Task: estimate the PBEsol result for a neutral H interstitial in Y3Al2 (P4/mbm) (30-atom cell).
Answer: density of states within about 0.4 eV of the Fermi level 1.171 states/eV per atom

Task: estimate the HSE06 result for the (110) surface of LaAgInGa (F-43m) (5.0 Å film) (remark: doubtful: the gap is so narrow that the bands may be crossed or inverted).
Answer: calculated smallest direct gap 0.107 eV

Task: estimate the r2SCAN result for a (110)-oriented surface of CdSn₄Te₅ (I4, no. 79) (13.9 Å thick film).
Answer: electron affinity 4.2 eV

Task: estimate the PET-OMat-S (machine-learned potential) result for YGeS (I4/mmm, no. 139) (remark: without LO-TO splitting).
Answer: highest zone-center phonon frequency 268 cm⁻¹

Task: estimate the DD-r2SCANH result for tin substituting for nickel in O1-NiO₂ (1/9 substitution).
Answer: calculated widest gap near the Fermi level 2.083 eV and calculated gap between filled and empty levels 2.083 eV

Q: What does r2SCAN+D3(BJ) give for Sn3PtS8 (P-3m1)?
A: The formation energy is -0.6 eV per atom.

Task: estimate the PBEsol result for bismuth substituting for selenium (next to 1 Sn and 2 Ta) in a sheet of TaSnSSe₃ (8.33% Bi-doped) (remark: doubtful).
Answer: work function 5.2 eV

Q: What does PBEsol give for a (101̄0)-oriented surface of ZrCrGe (P6̄2m, no. 189) (17.5 Å thick film)?
A: The surface energy is 2.5 J/m².

Q: What does PET-OMat-S (machine-learned potential) give for the (110) surface of FeCo2Ni (P4mm) (3.5 Å film)?
A: The surface energy is 2.5 J/m².

Q: What does r2SCAN give for CaHfSb2 (R-3m)?
A: The density of states within about 0.4 eV of the Fermi level is 0.191 states/eV per atom.

Task: estimate the PBEsol result for Sc4Zn3Al (R-3m).
Answer: elastic constant C33 191.5 GPa, elastic constant C44 43.11 GPa, Poisson's ratio (Hill average) 0.253, longitudinal speed of sound in a polycrystal 5.688 km/s, transverse speed of sound in a polycrystal 3.271 km/s and elastic Debye temperature 411.0 K

Q: What does MACE-MPA-0 (machine-learned potential) give for HfZr2Cu (P4/mmm)?
A: The elastic constant C44 is 61.99 GPa, the Poisson's ratio (Hill average) is 0.332, the longitudinal speed of sound in a polycrystal is 4.307 km/s, the transverse speed of sound in a polycrystal is 2.160 km/s and the elastic Debye temperature is 265.1 K.

Task: estimate the DSH result for majindeite (Mg₂Mo₃O₈).
Answer: calculated widest gap near the Fermi level 2.277 eV and calculated gap between filled and empty levels 2.277 eV

Q: What does LDA give for an atomically thin sheet of MoTe₂ (P6̄m2, no. 187) (1L)?
A: The cleavage energy is 0.2 J/m².

Q: What does PBEsol give for the (100) surface of IrZn8 (I4/mmm) (12.2 Å film)?
A: The work function is 4.0 eV.

Task: estimate the EAM (force field) result for a (110)-oriented surface of inverse Heusler Fe₂CoAl (4.0 Å thick film).
Answer: surface energy 1.6 J/m²

Q: What does HSE12 give for a (100)-oriented surface of YTaAl (P4/nmm, no. 129) (10.1 Å thick film) (remark: doubtful: it includes the strain energy of another functional's geometry)?
A: The surface energy is 1.8 J/m².

Task: estimate the r2SCAN result for iodine substituting for tellurium in Ag₂ZnSnS₃Te (P1, no. 1) (1/5 substitution) (remark: doubtful: the moment doesn't fit the electron count, so bands are partly filled on this k-mesh).
Answer: net spin moment of the cell 0.750 μB and largest spin moment on one atom 0.141 μB

Task: estimate the PET-OMAD-S (machine-learned potential) result for Cd₄SnGe₃As₈ (I4̄m2, no. 119).
Answer: formation energy 0.0 eV per atom

Task: estimate the r2SCAN result for a neutral titanium-site vacancy (site 3 of 3) in Ti₅TaAl₂C₄ (P3̄m1, no. 164) (48-atom supercell).
Answer: mean outward shift of the defect site's first shell of neighbours 0.093 Å and largest shift of a host atom 0.094 Å

Q: What does r2SCAN+SOC give for aluminum substituting for zinc (9-fold site) in Pt₂Zn₃Ge₂ (P6₃/mmc, no. 194) (1/18 substitution)?
A: The density of states within about 0.4 eV of the Fermi level is 0.261 states/eV per atom.

Q: What does PBEsol give for a (100)-oriented surface of Pd₅Te₂ (C2/m, no. 12) (12.4 Å thick film) (remark: doubtful: the cells may differ in a second way, such as a distortion that only some of them made, so their differences needn't come from the stated change)?
A: The work function is 4.8 eV.

Task: estimate the HSE06 result for a neutral lanthanum-site vacancy in a sheet of LaH₂Cl (72-atom supercell) (remark: doubtful: the cell's symmetry or starting geometry may have kept it from a lower structure).
Answer: calculated widest gap near the Fermi level 1.130 eV and calculated gap between filled and empty levels 0.883 eV

Task: estimate the WC result for S substituting for Cl (site 1 of 2) in Zr6NiCl15 (Im-3m) (1 in 30) (remark: doubtful: it includes the strain energy of another functional's geometry).
Answer: substitution energy 0.8 eV